DFT results

formula & symmetry & case & theory & remark & average electron effective mass [m_0] & experiment \\
\hline
HfSnO4 & Cmmm & biaxially strained by -0.8% in the (100) plane & DFT (LDA) & - & 0.37 & - \\
Cd2Zn2SeSTe2 & P3m1 & lattice parameters set to Hg2Zn2SeSTe2 values & optB88-vdW+U & - & 0.08 & - \\
SnGeSe2 & Pmc21 & +2% uniaxial strain along [100], other dimensions held & GLLB-SC & - & 0.36 & - \\
KAlSiO4 & P31c & biaxially strained by -2% in the (0001) plane & AM05 & - & 0.48 & - \\
CdMg4S3Se2 & R3m & - & DFT-r2SCAN & - & 0.26 & - \\
ZrSi2O6 & C222 & - & DFT-PBE & - & 0.63 & - \\
PbBeS2 & P3m1 & - & DFT (LDA) & - & 0.57 & - \\
Sc2Al3BN6 & Cm & - & DFT (LDA) & - & 1.33 & - \\
Ge3Si2 & R3m & biaxially strained by -2.4% in the (0001) plane & DFT-PBE & doubtful: the gap is so narrow that the bands may be inverted & 0.28 & - \\
ScInSiGeO7 & P1 & biaxially strained by -1.2% in the (001) plane & DFT-PBEsol & - & 0.43 & - \\
GeSiO4 & P2_1 & biaxially strained by -1.6% in the (001) plane & revPBE+D3(BJ) & - & 0.63 & - \\
thortveitite (Sc2Si2O7) & - & biaxially strained by +2% in the (001) plane, cell otherwise fixed & DFT-PBE & - & 2.15 & - \\
wurtzite AlSb & - & biaxially strained by +1% in the (11-20) plane, cell otherwise fixed & DFT-PBE & - & 0.15 & unstrained AlSb (zincblende, F-43m): electron mass = 0.39 m_e \\
Y2ScAlN4 & Pmm2 & on the lattice of Y2GaAlN4 & DFT-PBE & - & 0.43 & - \\
Ge2SSe & Pmn2_1 & - & optB88-vdW & - & 0.31 & - \\
ZrTi2SnO8 & Imm2 & - & MS2 & - & 0.78 & - \\
ScAlN2 & P3m1 & at 15 GPa & DFT-r2SCAN & - & 0.53 & - \\
LiAgTaNbO6 & R3 & +2% uniaxial strain along [1-100] & PW91 & doubtful & 1.11 & - \\
GaAl2InO6 & R3 & shear strain of +1.5% between the [1-100] and [0001] directions & DFT-r2SCAN & doubtful: the differences between the cells may be largely numerical noise or rounding & 0.32 & - \\
α-quartz SiO2 & - & at 8 GPa & DFT-PBEsol & - & 0.47 & SiO2 (amorphous): electron mass = 0.5 m_e (film, tunnelling effective mass, thermally grown thin oxide, Fowler-Nordheim tunnelling) \\
GeZr2TiO8 & P-4m2 & lattice parameters set to HfZr2TiO8 values & DFT-PBE & - & 0.35 & - \\
AuP2SbSe6 & C2 & lattice parameters set to AgP2SbSe6 values & DFT (LDA) & doubtful & 0.79 & - \\
cubic BaTiO3 & - & biaxially strained by +1.5% in the (001) plane, cell otherwise fixed & DFT-r2SCAN & - & 0.64 & unstrained BaTiO3 (P4mm): electron mass = 6.5 m_e \\
orthorhombic CsPbBr3 & - & +2% [100] uniaxial strain & DFT-PBEsol & doubtful: the result may have an error that comes from the set-up or the analysis & 0.67 & - \\
TiSi4C5 & R3m & biaxially strained by +2% in the (0001) plane & DFT-PBE & - & 0.83 & - \\
Sn2SSe3 & P3m1 & biaxially strained by -2.25% in the (0001) plane & PBE+D3(BJ) & - & 0.30 & - \\
Si2GeO6 & C2 & -1.5% [100] uniaxial strain & GLLB-SC & - & 0.60 & - \\
VTaO4 & Cmc2_1 & - & DFT-PBE & - & 1.41 & - \\
CdSn5S6 & Pm & +0.75% biaxial strain in the (010) plane & rVV10 & - & 0.32 & - \\
Ba4Ti3O10 & Cmce & +2.4% [010] uniaxial strain & DFT-PBEsol & - & 0.65 & - \\
Sr2CrN3 & P-1 & at 12 GPa & MS2 & doubtful & 0.99 & - \\
Pb3Hf2SnO9 & Pm & - & rSCAN & doubtful & 0.36 & - \\